First-principles data

W7Cr [Im-3m] was studied in r2SCAN, where its net magnetic moment equals 0.06 μB/atom.

Within r2SCAN, YWC$_2$ [No. 62] is found to have a net magnetic moment of 0.00 μB/atom.